Simulation summary

r2SCAN+rVV10 predicts that a surface Mo atom (bonded to 10 Mo, and to S of the adsorbate; level with the adsorbate-free surface's top heavy atom) beside intact adsorbed COS on bare Mo(110) (coverage 0.89 per nm²) (remark: partly dissociated, with a bond stretched by over 18%; at best metastable, as a reacted form is lower) has a minimum Mo–Mo bond length of 2.57 Å, a longest Mo-Mo bond distance of 3.19 Å and a distance from surface Mo to the bonded S atom of the adsorbate of 2.43 Å.